Simulation summary

| Formula | Space group | System | Theory | Remark | Result |
|---|---|---|---|---|---|
| Ge3La4 | I-43d | neutral La monovacancy, 28-atom supercell | rSCAN | doubtful | density of states N(E) averaged over approximately EF ± 0.4 eV 0.644 states/eV per atom |
| Al2CaO4 | P21/m | vanadium-for-Ca substitution, 1 out of 4 | r2SCAN+rVV10 | - | substitution energy 3.76 eV |
| AsU(001) surface | Fm-3m | 14.2 Å thick film | DFT (PBEsol) | - | surface formation energy 1.13 J m⁻² |
| Au4Cu2Zn3 | - | (001)-oriented film, around 12 Å in thickness, indices relative to the ordered structure's axes | HISS | - | workfunction 4.49 eV |
| KPrS2 | R-3m | - | PBEsol+D3(BJ)+U+SOC | - | net spin moment 0.48 μ_B/atom |
| beta-Al2O5Ti | Cmcm | Mo-for-Ti substitution, 1 out of 6 | HSE06 hybrid DFT | - | computed energy of the lowest unoccupied state relative to the highest occupied state 2.400 eV; total spin magnetic moment of the cell 2 μ_B |
| HfTi2SiO8 | Cmm2 | - | r2SCAN meta-GGA | - | unit-cell parameter a 6.412 Å; b lattice parameter 6.465 Å; cell length c 5.933 Å |
| InOSr3 | Pm-3m | Ga-for-In substitution, 1 out of 8 | AM05 | doubtful: it includes the strain energy of another functional's geometry | substitution energy 0.34 eV |
| CdIn2O4 | I41/amd | Ta substituting for In, 1 in 8 | DFT-LDA | doubtful: it includes the strain energy of another functional's geometry | substitution energy -1.98 eV |
| CuRuZn2 | C2/m | neutral Ru monovacancy, 36-atom supercell | r2SCAN meta-GGA | - | density of states N(E) averaged over approximately EF ± 0.4 eV 0.469 states/eV per atom |
| Ag3Cu2NiSn2 | P-4m2 | Co-for-Ni substitution, 1 out of 4 | HSE06 hybrid DFT | doubtful: it includes the strain energy of another functional's geometry | substitution energy 1.47 eV |
| Ge5TeY8 | I-4 | Si-for-Ge substitution (site 1 of 2), 1 out of 10 | HSE06 hybrid DFT | - | substitution energy 0.35 eV |
| Cs2HgSnTe4(100) surface | I-42m | 13.5 Å thick film | HSE06 hybrid DFT | - | computed smallest valence-to-conduction band gap at the same k-point 1.818 eV |
| tetragonal YNbO4 | I41/a | Te substituting for Nb, 25% Te | N12 | doubtful: the cells may differ in a second way, such as a distortion that only some of them made, so their differences needn't come from the stated change | largest atomic spin magnetic moment 0.184 μ_B |
| ordered Ge0.125Si0.875 | Pmma | Ga-for-Si substitution (site 4 of 5), 1 out of 28 | r2SCAN meta-GGA | doubtful | substitution energy 0.58 eV |
| Se6Te2V9 | P1 | - | DFT-LDA | doubtful: it includes the strain energy of another functional's geometry | ΔHf -0.59 eV/atom |
| GeMoSi | P4/nmm | neutral Si monovacancy, 24-atom supercell | DFT (PBEsol) | - | density of states N(E) averaged over approximately EF ± 0.4 eV 0.356 states/eV per atom |
| CuSnSb2 | I-42d | neutral Sn vacancy, 32-atom cell, from the pure elements | HSE06 hybrid DFT | doubtful: it includes the strain energy of another functional's geometry | energy of formation 2.00 eV |
| Lu2O5Zr | - | (001)-oriented film, around 11 Å in thickness, indices relative to the ordered structure's axes, outermost Lu exchanged for La | vdW-DF2 | - | EA 0.66 eV |
| FeGaMnNi(110) surface | F-43m | 6.0 Å thick film | HISS | - | computed energy gap 0.00 eV |
| 2H-MoS2 | P63/mmc | Co-for-Mo substitution, 1 out of 8 | rVV10 | doubtful | substitution energy 3.57 eV |
| B2Fe4MnP | Fmmm | - | HISS | - | density of states N(E) averaged over approximately EF ± 0.4 eV 0.248 states/eV per atom; spin polarization around the Fermi energy -26.21 %; largest atomic spin magnetic moment 3.225 μ_B |
| L12 Pt3Sn | - | Au-for-Sn substitution, 1 out of 8 | DFT (PBEsol) | - | substitution energy 1.84 eV |
| vacancy-ordered double perovskite Cs2TeBr6 | Fm-3m | (111) surface, 12.6 Å film | r2SCAN meta-GGA | - | EA 3.77 eV |